Computed values

At the transition-state theory on ωB97M-V//r²SCAN+rVV10 level, MoO2Cl2 adsorbed on a full inhibitor layer of acetic acid (bound by AcOH + OH* → C2H3O2* + H2O; 3.4 per nm²) on amorphous SiO$_{2}$ with 4.1×10¹⁴ OH/cm² (1.45 nm² surface unit cell) (remark: not checked against measurements; one patch of a glass that a learned potential made; the slab has a lower form; with estimated vibrations) shows an Arrhenius activation energy of molecular desorption at 400 °C of 0.79 eV, a base-10 logarithm of the rate constant for desorption of the intact molecule in s⁻¹ at 250 °C of 10.2, a base-10 logarithm of the rate constant for desorption of the intact molecule in s⁻¹ at 400 °C of 11.9 and a base-10 logarithm of the rate constant for desorption of the intact molecule in s⁻¹ at 550 °C of 13.0.

According to rev-vdW-DF2, Al(CH$_{3}$)$_{3}$Br adsorbed on the Mo(110) surface (remark: an adsorbate has partly split; a pose with a barely broken bond is lower; some starts fell apart, so it may be short-lived) has a minimum adsorbate–surface Br–Mo distance of 2.67 angstrom, a minimum adsorbate–surface C–Mo distance of 2.66 angstrom, an internal Al-Br bond length of the adsorbate of 2.90 angstrom and a longest Al-C bond length in the adsorbate of 2.00 angstrom.

According to HSE06, the $\mathrm{P_{Ge}}$–$\mathrm{V_{Si}}$ center in zinc-blende Si$_{0.5}$Ge$_{0.5}$ [F$\bar{4}$3m, No. 216] (an ordered alloy, charge -1, spin 1, about C3v symmetry, nucleus: Si with 4 Ge at 2.40 to 2.41 Å, 2.41 Å from the atom with the most spin, mean of 3 alike) (remark: the ground state is unsure) has a Voronoi spin population of the atom of 0.028 electrons, a l = 0 projected spin population in the atom's PAW sphere of 0.001 electrons, a N$_{p}$↑ − N$_{p}$↓ in the atom's PAW sphere of 0.005 electrons and a N$_{d}$↑ − N$_{d}$↓ in the atom's PAW sphere of 0.002 electrons.

According to ωB97M-V/SMD//B3LYP-D4, the aqueous SiH(SiH$_{3}$)(OH)-SiH$_{3}$ + H2O reaction assisted by H$_{3}$PO$_{4}$ (Si–Si cleavage in a cluster model of silicon) (3 additional explicit H₂O, etchant at 1 mol L⁻¹, associative reaction path) (remark: this method missed its lab check) has a ΔE‡_elec(gas) contribution to ΔG‡ (25 °C) of 24.8 kJ/mol, a continuum solvation contribution to the Gibbs energy of activation at 25 °C of 24.4 kJ/mol, a ΔZPVE term in ΔG‡ (25 °C) of -0.5 kJ/mol, a thermal enthalpy contribution to ΔG‡ at 25 °C of -2.4 kJ/mol and an entropy term (-TΔS) of the free energy barrier at 25 °C of 59.4 kJ/mol.

At the r²SCAN+rVV10 level, polar orthorhombic (Pca21) HfO$_{2}$ with Al on 3.12% of the cation sites and Ta on 3.12% of the cation sites (unstressed, one Hf$_{30}$AlTaO$_{64}$ SQS, uniform polarization inversion, polar → tetragonal → reversed polar) (remark: this method missed its lab check; the tetragonal structure is distorted; real films switch at far lower fields) shows a forward-switching intrinsic E$_{c}$, from the steepest gradient of the energy–polarization path of 16.1 MV/cm and an E$_{c}$ (intrinsic, max. path slope, backward) of 16.8 MV/cm.

At the scalar-relativistic r²SCAN level, an isolated Br⁰–Pd⁰ atom pair (lowest-energy electronic solution found, vs. two non-interacting atoms) (remark: not checked against measurements) shows an interatomic potential energy U(r) at r = 0.3 Å of 9815.8 eV, an interatomic potential energy U(r) at r = 0.35 Å of 6596.5 eV, an interatomic potential energy U(r) at r = 0.4 Å of 4664.5 eV, an interatomic potential energy U(r) at r = 0.45 Å of 3315.3 eV, an interatomic potential energy U(r) at r = 0.5 Å of 2361.7 eV and an interatomic potential energy U(r) at r = 0.6 Å of 1296.6 eV.

At the r²SCAN+rVV10 level, one Ir atom on free-standing monolayer h-BN with a single N vacancy (where it lands from above) (remark: this method missed its lab check) shows a z (mid-plane of the sheet = 0) of 1.45 angstrom.

At the transition-state theory on r²SCAN+rVV10 level, one Ne atom in amorphous SiO2 with one OH group to six Si (modelled as Si36O75H6) (at one cell's bottleneck, in a ring of 13 Si and 13 O atoms, centred 1.86 Å from the nearest atom of the undisturbed glass, closest contact Ne to H 2.26 Å) (remark: not checked against measurements; the glass is a bond-switching model; the top is approximate, as no saddle converged; uncertain by an order of magnitude or more; a real film may be far more permeable) shows a log10 of that cell's dilute-gas permeability in mol/(m s Pa) at 25 °C of -19.0, a log10 of that cell's dilute-gas permeability in mol/(m s Pa) at 200 °C of -17.1 and a log10 of that cell's dilute-gas permeability in mol/(m s Pa) at 400 °C of -16.1.

According to HSE06 (partly with r²SCAN force constants) + T-matrix and Boltzmann transport, the point defect $\mathrm{O_{C}}$ in 4H-SiC (4H phase, 1×10²⁰ cm⁻³ defects on C h sites, charge state +2, without free-carrier scattering, orientationally averaged) (remark: the same calculation in r2SCAN missed its lab check on dopants that give free carriers; the defect's scattering is probably a little low) has a κ$_{L}$ reduction at 300 K of 45 % and a thermal resistivity increment ΔW (300 K) of 1.7 m K/kW.

At the LAK on r²SCAN geometries level, an O atom (bonded to 1 In and 3 Ga; 2.71 Å from the defect) at an O vacancy holding one H (charge +1; as H on metal; the missing O was bonded to 1 In and 3 Ga; nearest metals Ga at 2.1 Å, Ga at 2.1 Å, In at 2.2 Å, Ga at 2.4 Å and Ga at 3.2 Å) in amorphous In-Ga oxide (In:Ga = 1:2) (remark: such values missed their lab check; a learned potential made the glass; the sign means little, as η is near 1) shows an oxygen-17 quadrupolar coupling C_Q of -1.87 MHz.

According to scalar-relativistic r²SCAN, an isolated Na⁰–P⁰ atom pair (pair potential normalized to the Coulomb repulsion of the bare nuclei, lowest electronic state obtained) (remark: not checked against measurements) has a ratio of the interatomic potential to the unscreened nuclear Coulomb repulsion at 0.8 Å of 0.0327, a ratio of the interatomic potential to the unscreened nuclear Coulomb repulsion at 0.9 Å of 0.0231, a ratio of the interatomic potential to the unscreened nuclear Coulomb repulsion at 1 Å of 0.0169, a ratio of the interatomic potential to the unscreened nuclear Coulomb repulsion at 1.1 Å of 0.0127, a ratio of the interatomic potential to the unscreened nuclear Coulomb repulsion at 1.2 Å of 0.00976 and a ratio of the interatomic potential to the unscreened nuclear Coulomb repulsion at 1.3 Å of 0.00764.

According to PBEsol on r²SCAN+rVV10 geometries, an m-Hf$_{0.5}$Zr$_{0.5}$O$_{2}$ (111) slab in vacuum (P21/c, 3 cation layers) (clean surfaces, Hf and Zr occupying alternate lattice planes) (remark: not checked against measurements) has an E$_{surf}$ (mean of both faces) of 1.3 J/m², a ΔE$_{tot}$ w.r.t. the bulk P21/c phase of 674.1 meV per cation and a magnitude of the vacuum-level step across the film of 0.01 eV.

According to rev-vdW-DF2, dissociation of adsorbed cyclo[C(CHCH$_{2}$)CHCHCHCH] into cyclo[C(CHCH)CHCHCHCH]* and H* on Ni(111) has a d(C–H) at the transition state for the bond being cleaved of 1.73 angstrom, a TS imaginary mode frequency with a frozen slab (absolute value) of 808 cm^-1, a transition-state net Bader charge of the adsorbate of -0.67 e and a ZPE difference between transition state and initial state of -0.15 eV.

At the CCSD(T)//ωB97X-D3(BJ) level, cleavage of the ReBr$_{2}$–Br bond in gas-phase ReBr$_{3}$ (remark: not checked against measurements) shows a BDE at 0 K of 2.59 eV.

At the HSE06-D3(BJ)//r²SCAN+rVV10 level, the reaction SiMe3(NEt2) → SiMe3* + NEt2* (SiMe3(NEt2) = (diethylamino)trimethylsilane) on amorphous Al$_{2}$O$_{3}$ with 7.2×10¹⁴ OH/cm² (1.11 nm² surface unit cell) (remark: not checked against measurements; one patch of a glass that a learned potential made; the slab has a lower form) shows a reaction energy from the separated reactants to the adsorbed products, with the surface annealed of -1.03 eV.

At the r²SCAN+rVV10 level, the etch step (*Si)(*SiH)2SiH + HF(g) → (*Si)(*SiH)2SiF + H2(g) (HF replacing H) on H-terminated Si(110) (one H per surface Si atom) (1.25 nm² supercell) (remark: this method missed its lab check on barriers) shows a forward barrier from the adsorbed state of 1.36 eV, a transition state energy E$_{TS}$ referenced to the free reactants of 1.23 eV and a ΔE‡_rev (adsorbed products → TS) of 2.26 eV.